First-principles data

r2SCAN on HSE06 geometries gives the carbon-carbon pair (C_B–C_B) in BN [F-43m, cubic] (charge -1, spin 1/2, about C1 symmetry, nucleus: C with 2 N at 1.43 to 1.44 Å and 1 C at 1.45 Å, part of the defect and with the most spin) (remark: this charge is never the stable one) a net spin within the atom's Voronoi cell of 0.512 electrons.
LAK on r2SCAN geometries predicts that a Zn atom (bonded to 4 O; to 5 O without the defect; 2.26 Å from the defect) at an O vacancy (charge 0; the missing O was bonded to 1 Ga and 3 Zn; nearest metals Ga at 1.4 Å, Zn at 1.6 Å, Zn at 2.2 Å, Zn at 2.3 Å and Zn at 3.2 Å) in amorphous Ga-Zn oxide (Ga:Zn = 1:2) (remark: such values missed their lab check; a learned potential made the glass) has a QCC C_Q for Zn-67 of 15.7 MHz.